Calculated properties

(110)-oriented intermetallic YTi2Ru3 surface (#123), 6.6 Å film by PBEsol (remark: doubtful) => density of states within about 0.2 eV of the Fermi level 1.016 states/eV per atom
(010)-oriented Hf3 In2 Pd1 Pt2 Zn1 surface (#38), 12.9 Å film by PBEsol => density of states within about 0.2 eV of the Fermi level 0.696 states/eV per atom
barium palladium germanide BaPdGe (#198), (001) facet, 10.1 Å film by HISS => density of states within about 0.2 eV of the Fermi level 0.536 states/eV per atom
strontium lanthanum silver germanide SrLaAg2Ge2 (#164), (11-20) facet, 6.8 Å film by PBEsol => density of states within about 0.2 eV of the Fermi level 0.805 states/eV per atom
(100)-oriented intermetallic BaMg2AgZn surface (#107), 6.8 Å film by rev-vdW-DF2 (remark: doubtful) => density of states within about 0.2 eV of the Fermi level 0.733 states/eV per atom
ZrAuGa, (11-20) film, about 9 Å thick, with Cu for the outermost Au by r²SCAN => density of states within about 0.2 eV of the Fermi level 0.833 states/eV per atom
intermetallic Ca2Ag, film, in (10-10) orientation,, about 7 Å thick by r²SCAN => density of states within about 0.2 eV of the Fermi level 0.842 states/eV per atom
vanadium cobalt nickel silicide V2CoNi2Si4 (#107) by r²SCAN => density of states within about 0.2 eV of the Fermi level 0.541 states/eV per atom, shear modulus (Hill average) 56.73 GPa, Young's modulus (Hill average) 154.2 GPa, elastic constant C11 289.8 GPa, elastic constant C12 110.9 GPa, elastic constant C13 139.4 GPa
Ir4Ni (R-3m), (10-11) surface, 4.6 Å film by HSE06 => density of states within about 0.2 eV of the Fermi level 0.893 states/eV per atom
B1 C1 U1 (#63) by TM => density of states within about 0.2 eV of the Fermi level 1.151 states/eV per atom
(101)-oriented intermetallic Nb2Cu surface (#140), 9.5 Å film by HSE06 => density of states within about 0.2 eV of the Fermi level 0.809 states/eV per atom
cesium mercury fluoride Cs2HgF6 (#225), (110) facet, 9.6 Å film by r²SCAN (remark: doubtful: the cells may be in different spin or electronic states, so their differences needn't come from the stated change) => density of states within about 0.2 eV of the Fermi level 1.122 states/eV per atom
W3MoC4 (P-6m2), (11-20) surface, 7.2 Å film by r²SCAN (remark: doubtful) => density of states within about 0.2 eV of the Fermi level 0.350 states/eV per atom
BaPdZn2 (Cmcm), (110) surface, 11.8 Å film by HSE06 => density of states within about 0.2 eV of the Fermi level 0.402 states/eV per atom
intermetallic Sr4Mg3Ag, film, in (110) orientation,, about 11 Å thick (on the ordered crystal's own axes), with Eu for the outermost Sr by HSE06 => density of states within about 0.2 eV of the Fermi level 0.714 states/eV per atom, spin polarisation near the Fermi level -6.71 %, largest spin moment on one atom 7.117 μB
intermetallic VRuNiGa (#119) by r2SCAN+rVV10 => density of states within about 0.2 eV of the Fermi level 0.565 states/eV per atom, mean Fermi velocity 1.736 10⁵ m/s